| Formula | Symmetry | Theory | Result |
|---|---|---|---|
| Ge1 S2 Sr1 | Pm | r2SCAN meta-GGA | single-crystal elastic constant C11 77.1 GPa; single-crystal elastic constant C12 38.3 GPa; single-crystal elastic constant C13 25.3 GPa; single-crystal elastic constant C22 80.5 GPa; single-crystal elastic constant C23 26.9 GPa; single-crystal elastic constant C33 96.0 GPa |
| β-NaFeO2-type lithium indium diselenide | - | r2SCAN+rVV10 | single-crystal elastic constant C11 58.2 GPa; single-crystal elastic constant C12 28.2 GPa; single-crystal elastic constant C13 22.6 GPa; single-crystal elastic constant C22 50.3 GPa; single-crystal elastic constant C23 21.7 GPa; single-crystal elastic constant C33 65.1 GPa |
| Ag3 Ca1 In2 | C2/m | r2SCAN meta-GGA | single-crystal elastic constant C46 -7.7 GPa |
| Ho1 Pd2 Si1 | Pnma | r2SCAN meta-GGA | single-crystal elastic constant C44 46.2 GPa; single-crystal elastic constant C55 65.8 GPa; single-crystal elastic constant C66 55.0 GPa |
| Cu1 F8 Mn1 Na2 | C2/m | r2SCAN+U | single-crystal elastic constant C46 -1.1 GPa |
| Al2 Ba3 Zn4 | C2/m | r2SCAN meta-GGA | single-crystal elastic constant C46 7.0 GPa |
| Ca2 Cu1 O6 Ru1 | P2_1/c | r2SCAN meta-GGA | single-crystal elastic constant C46 2.7 GPa |
| F6 Hg1 Ni1 | R-3 | r2SCAN+U | single-crystal elastic constant C11 56.8 GPa; single-crystal elastic constant C12 18.6 GPa; single-crystal elastic constant C13 31.7 GPa; single-crystal elastic constant C33 70.4 GPa; single-crystal elastic constant C44 25.1 GPa; single-crystal elastic constant C14 -10.1 GPa |
| Bi1 Pd1 Sb1 | F-43m | r2SCAN+rVV10 | single-crystal elastic constant C11 141 GPa; single-crystal elastic constant C12 68.2 GPa; single-crystal elastic constant C44 14.6 GPa |
| Ag2 As1 Ba1 Sb1 | P4/nmm | r2SCAN+rVV10 | single-crystal elastic constant C11 92.3 GPa; single-crystal elastic constant C12 47.4 GPa; single-crystal elastic constant C13 50.8 GPa; single-crystal elastic constant C33 91.2 GPa; single-crystal elastic constant C44 26.1 GPa; single-crystal elastic constant C66 19.8 GPa |
| NiPdZn5 | P4/mmm | r2SCAN meta-GGA | single-crystal elastic constant C11 184 GPa; single-crystal elastic constant C12 57.0 GPa; single-crystal elastic constant C13 115 GPa; single-crystal elastic constant C33 145 GPa; single-crystal elastic constant C44 41.4 GPa; single-crystal elastic constant C66 7.0 GPa |
| N2 Sr1 V1 | P2_1/c | r2SCAN meta-GGA | single-crystal elastic constant C11 155 GPa; single-crystal elastic constant C12 75.5 GPa; single-crystal elastic constant C13 87.5 GPa; single-crystal elastic constant C22 190 GPa; single-crystal elastic constant C23 63.2 GPa; single-crystal elastic constant C33 111 GPa |
| Pb2 Se5 | P1 | r2SCAN+rVV10 | single-crystal elastic constant C24 -3.1 GPa; single-crystal elastic constant C25 3.5 GPa; single-crystal elastic constant C26 -3.4 GPa; single-crystal elastic constant C34 -4.6 GPa; single-crystal elastic constant C35 3.4 GPa; single-crystal elastic constant C36 -1.2 GPa |
| C22H28N2O2S2 | C2 | r2SCAN+rVV10 | single-crystal elastic constant C46 0.5 GPa |
| Al1 Ni4 P1 Pd1 | P4/mmm | r2SCAN meta-GGA | single-crystal elastic constant C11 302 GPa; single-crystal elastic constant C12 169 GPa; single-crystal elastic constant C13 136 GPa; single-crystal elastic constant C33 328 GPa; single-crystal elastic constant C44 104 GPa; single-crystal elastic constant C66 123 GPa |
| Li2 Mn1 S4 Sn1 | Pna2_1 | r2SCAN meta-GGA | single-crystal elastic constant C11 64.9 GPa; single-crystal elastic constant C12 31.1 GPa; single-crystal elastic constant C13 25.8 GPa; single-crystal elastic constant C22 56.6 GPa; single-crystal elastic constant C23 24.5 GPa; single-crystal elastic constant C33 70.7 GPa |